{"compound": "RuSiTa", "space_group": "Ima2", "system": "r²SCAN geometry, c < a < b setting", "method": "LAK", "ballistic conductance per unit area across the (111) plane [×10¹⁵ S/m²]": 0.306}
{"compound": "the gas-phase dissociation FeCpH⁻ → FeH⁻ + Cp", "method": "ωB97M-V//ωB97X-D3(BJ)", "remark": "not checked against measurements", "dissociation energy at 0 K [eV]": 3.68}
{"compound": "m-HfO₂", "system": "Bᵢ, total spin moment of 0 μB in the +3 charge state and 1 μB in the +2 charge state, with a metastable structure in the +2 charge state", "method": "DD-r²SCAN", "remark": "one charge is never the lowest (negative U); the host also self-traps holes; such values missed their lab check", "vertical emission energy for recombination of a valence band hole with the defect in charge state +2 [eV]": 4.28}
{"compound": "alpha-quartz SiO2", "space_group": "P3221", "system": "B on Si's site next to Sn on Si's site, charge 0, spin 1/2, about C1 symmetry, nucleus: O with 1 B at 1.50 Å and 1 Sn at 1.97 Å, with the most spin", "method": "DD-PBE0 on HSE06 geometries", "¹⁷O hyperfine coupling (A_xx + A_yy + A_zz)/3 [MHz]": -74.5, "¹⁷O anisotropic hfi parameter (A∥ − a)/2 [MHz]": -92.6, "spin density integrated over the atom's Voronoi cell [electrons]": 0.579}
{"compound": "amorphous In-Ga oxide (In:Ga = 3:1)", "system": "O atom (of a hydroxyl; neighbours In at 2.08 Å (which has 5 O), In at 2.19 Å (6 O); H at 0.970 Å; 0.97 Å from the defect) at interstitial H (charge +1; as a hydroxyl; nearest metals In at 2.6 Å, In at 2.6 Å, Ga at 2.8 Å, In at 2.8 Å and In at 3.2 Å)", "method": "r²SCAN", "remark": "not checked against measurements; a learned potential made the glass; includes a lasting rearrangement of the glass; without the cell's charged background, about 0.2 eV higher per unit of positive charge; with the core hole its sign may differ", "initial-state O 1s core-level binding energy shift relative to the O average in the defect-free film [eV]": 0.90, "initial-state oxygen 1s core-electron binding energy minus that of the same atom without the defect [eV]": 0.85}
{"compound": "Ni(Me-amd) adsorbed on Al/Ni-terminated NiAl(110) precovered with 4.9 CN per nm²", "system": "1.64 nm² cell, Me-amd: N,N'-dimethylacetamidinate", "method": "RPBE//rev-vdW-DF2", "remark": "the same calculation in rev-vdW-DF2 missed its lab check on clean surfaces; the clean surface's cell may differ in width; it binds differently on the clean surface", "ΔΔE_ads vs. clean surface (positive = weaker binding) [eV]": -0.01}
{"compound": "amorphous In-Ga-Zn-O (In:Ga:Zn = 1:2:1)", "system": "18 Zn atoms, quenched, defect-free, sample ID 3", "method": "r²SCAN", "remark": "such values missed their lab check; a learned potential made the glass", "mean absolute ⁶⁷Zn NQCC (C_Q) over all Zn nuclei [MHz]": 22.5, "average absolute ⁶⁷Zn NQCC (C_Q) across the 11 sites bonded to 4 O atoms [MHz]": 22.0, "average absolute ⁶⁷Zn NQCC (C_Q) across the 6 sites bonded to 5 O atoms [MHz]": 18.9}
{"compound": "gaseous IrCp(thf)", "system": "name: (cyclopentadienyl)(tetrahydrofuran)iridium", "method": "binary-encounter-Bethe (BEB) theory on Hartree-Fock orbitals with an ωB97M-V threshold", "remark": "not checked against measurements; Hartree-Fock's electronic state may differ from DFT's; a ground state's spin is unsure", "total electron-impact ionization cross section at the peak [Å²]": 30.6, "energy of the electron-impact ionisation cross-section maximum [eV]": 72}
{"compound": "Ru", "space_group": "P6₃/mmc", "system": "C adatom on the (0001) surface, unreconstructed vicinal (011̄9), alternating A/B steps, avg. terrace width 10.5 Å, C site: hcp at close-packed A step (square microfacet), coordination: 2 Ru (edge) + 1 Ru (terrace), step coverage: 1 C/8.1 Å", "method": "GGA-PBEsol", "Δz above the unrelaxed step-edge atoms [Å]": 0.84, "lateral position relative to the bulk-terminated step edge (lower-terrace side positive) [Å]": -0.70, "nearest C–Ru separation [Å]": 1.91}
{"compound": "amorphous indium-zinc oxide (1:3 In:Zn)", "system": "O atom (bonded to 1 In and 3 Zn; 3.14 Å from the defect) at interstitial H (charge +1; as a hydroxyl; nearest metals Zn at 2.1 Å, Zn at 2.4 Å, In at 2.6 Å, In at 2.7 Å and Zn at 2.7 Å)", "method": "LAK on r²SCAN geometries", "remark": "such values missed their lab check; a learned potential made the glass; includes a lasting rearrangement of the glass", "¹⁷O C_Q [MHz]": -0.89}
{"compound": "amorphous indium-gallium oxide (1:5 In:Ga)", "system": "O atom (bonded to 3 Ga; 1.84 Å from the defect) at interstitial H (charge -1; as a hydroxyl; nearest metals Ga at 2.6 Å, Ga at 2.6 Å, In at 2.8 Å, Ga at 3.1 Å and Ga at 3.1 Å)", "method": "r²SCAN", "remark": "such values missed their lab check; a learned potential made the glass; metals trap two of the electrons, and in HSE06 such forms are almost never as stable as charge +1", "¹⁷O C_Q [MHz]": 4.58, "quadrupolar asymmetry parameter η_Q": 0.23}
{"compound": "bare W(110)", "system": "reaction Ru(tmm)(CO)3 → C7H5O3Ru* + H* (by C-H scission; Ru(tmm)(CO)3 = tricarbonyl(trimethylenemethane)ruthenium) at a full inhibitor layer of 3-hexyne (bound by hexyne → C6H9* + ½ H2; 3.4 per nm²), less one molecule per cell,, 1.48 nm² cell, gas at 10 Pa", "method": "transition-state theory on optB88-vdW//r²SCAN+rVV10", "remark": "not checked against measurements; assumes that the H is carried off; with estimated vibrations", "common logarithm of the net per-site reaction rate in s⁻¹ at 150 °C, competition from other reactions ignored": -0.8, "common logarithm of the net per-site reaction rate in s⁻¹ at 250 °C, competition from other reactions ignored": -1.3, "common logarithm of the net per-site reaction rate in s⁻¹ at 350 °C, competition from other reactions ignored": -1.6}
{"compound": "Si", "system": "Sb(Si)-Cᵢ, charge +2, spin 1/2, about Cs symmetry, nucleus: Si with 4 Si at 2.33 to 2.36 Å, 3.36 Å from the atom with the most spin, mean of 2 alike", "method": "r²SCAN on HSE06 geometries", "spin density integrated over the atom's Voronoi cell [electrons]": 0.035}
{"compound": "uncovered (111) face of rhodium", "system": "C atom (bonded to H, 2 C and Hf; one of 5 alike) of intact adsorbed HfCp(NMe2)3, θ = 1.01 nm⁻²", "method": "r²SCAN ΔSCF on r²SCAN+rVV10 geometries", "remark": "not checked against measurements", "initial-state part of the C 1s shift (relative to C bonded to H, 2 C and Hf in gaseous HfCp(NMe2)3, after adding the adsorbate-free surface's work function) [eV]": 1.94}
{"compound": "an adlayer of CHC on Ni-terminated δ-Ni2Si(100) (axes b < a < c)", "system": "1.05 nm² cell", "method": "rev-vdW-DF2", "work function Φ at 1.0 nm⁻² [eV]": 4.88, "Bader net charge per adsorbed species (mean) at 1.0/nm² [e]": -0.49, "work function Φ at 1.9 nm⁻² [eV]": 4.74, "Bader net charge per adsorbed species (mean) at 1.9/nm² [e]": -1.04, "work function Φ at 2.9 nm⁻² [eV]": 4.70, "Bader net charge per adsorbed species (mean) at 2.9/nm² [e]": -0.88}
{"compound": "bixbyite In2O3", "space_group": "Ia-3", "system": "P on O's site, net spin 1 μB at charge +4 and 0 μB at charge +3", "method": "HISS", "remark": "it has rearranged away from the named sites; one charge is never the lowest (negative U); one vibration describes it poorly; such values missed their lab check", "Huang–Rhys factor for lattice relaxation after the charge-state change +3 → +4, evaluated in charge state +4": 52, "effective phonon energy at charge +4, +4/+3 configuration coordinate [meV]": 21, "Huang–Rhys factor for lattice relaxation after the charge-state change +4 → +3, evaluated in charge state +3": 53, "effective phonon energy at charge +3, +4/+3 configuration coordinate [meV]": 16, "spectral width of the emission at T = 0 K (e⁻ capture, initial q = +4) [eV]": 0.32}
{"compound": "the reaction SiHCH2CHCH2* → SiCH2CHCH2* + H* on Si-terminated CoSi2(111)", "method": "optB88-vdW//rev-vdW-DF2", "remark": "the same calculation in rev-vdW-DF2 missed its lab check", "forward barrier E_a,fwd, referenced to the adsorbed reactant [eV]": 0.92}
{"compound": "amorphous Si₂N₂O surface model with NH₂, OH and NH groups at respective areal densities of 1.7, 3.4 and 3.4 nm⁻²", "system": "reaction N-H* + GeCl4 → N-GeCl3* + HCl, 1.18 nm² slab cell, gas phase at 10 Pa", "method": "transition-state theory on optB88-vdW//r²SCAN+rVV10", "remark": "r2SCAN+rVV10 missed its lab check on sticking probabilities; its edge-sharing tetrahedra may be unusually reactive; one patch of a glass that a learned potential made; the slab has a lower form", "log k_b (base 10, backward reaction, s⁻¹) at 250 °C": 7.3, "decadic logarithm of the reaction probability per incident molecule at 250 °C": -4.7}
{"compound": "Ge (Fd-3m) doped with 0.781 at.% substitutional P (3.4×10²⁰ cm⁻³)", "system": "periodic charge-neutral doping, pristine r2SCAN lattice constants, SOC not included, using the L-valley conduction band edge", "method": "r²SCAN", "remark": "not checked against measurements", "electron Fermi energy (E_F − E_c) from the unperturbed host band structure at the same carrier concentration [eV]": 0.291, "g(E_F) of the undoped host in the rigid-band model at equal electron concentration [per eV per cm³]": 1.9e+21}
{"compound": "amorphous InGaZnO4 of low density (5.24 g/cm³)", "system": "O atom (neighbours Ga at 1.91 Å (which has 4 O), Zn at 1.92 Å (4 O), Ga at 1.94 Å (4 O), Zn at 2.43 Å (4 O); 2.71 Å from the defect) at an O vacancy (charge +2; the missing O was bonded to 2 In and 2 Zn; nearest metals In at 2.0 Å, Zn at 2.2 Å, Zn at 2.3 Å, Ga at 3.4 Å and Ga at 3.8 Å), 1 eV broadening, energy scale calibrated to ZnO's measured peak", "method": "r²SCAN with half a core hole", "remark": "such values missed their lab check; a learned potential made the glass; includes a lasting rearrangement of the glass", "onset energy of the oxygen K-edge NEXAFS spectrum at the 0.25 Mb level [eV]": 532.50, "O K-edge XAS centroid (528–548 eV) [eV]": 539.19, "oxygen K-edge absorption peak energy (1st of 4 peaks) [eV]": 534.9, "O K-edge XAS peak position (peak 2 of 4) [eV]": 538.3, "position of the 3rd of 4 oxygen K-edge X-ray absorption peaks [eV]": 542.4, "O K-edge XAS peak position (4th of 4 peaks) [eV]": 544.7}
{"compound": "one added water molecule (whole or as two hydroxyls) in amorphous In-Ga oxide (In:Ga = 1:2)", "system": "averaged over void-adjacent sites", "method": "r²SCAN", "remark": "a learned potential made the glass; not checked against measurements, and a related check on crystals missed", "energy of two hydroxyls relative to the intact molecule [eV]": -0.82}
{"compound": "the reaction Mo(CH2CHCH2)Cp(CO)2* + H* → Mo(CH2CHCH2)(CO)2* + CpH* on Mo(321)", "method": "rev-vdW-DF2", "remark": "this method puts whole depositions too far uphill", "reaction energy at infinite separation of the adsorbed species [eV]": -0.38}
{"compound": "Mo(CO) + NO dissociation channel of the isolated Mo(CO)(NO) molecule", "method": "r²SCAN-D4//ωB97X-D3(BJ)", "remark": "not checked against measurements; a ground state's spin is unsure", "ΔE_diss(0 K) [eV]": 3.25}
{"compound": "process e⁻ + C₂HCl₃ → CCl₂⁻ + CHCl (DEA, gas phase)", "system": "parent molecule: trichloroethylene", "method": "CCSD(T)//ωB97X-D3(BJ)", "remark": "not checked against measurements; a ground state's spin is unsure; spin-contaminated", "thermochemical threshold at 0 K [eV]": 4.17}